Calculated properties

According to HSE06, VFeMnGeN in Fmmm (remark: doubtful: the run may have ended in a false, metastable or unconverged electronic or spin state) has a magnetic moment of 0.12 μB per atom.
According to PBEsol, the (112̄0) facet of RuRhCoAl in P3m1 (film 5.4 angstroms in thickness) has a magnetic moment of 0.59 μB per atom.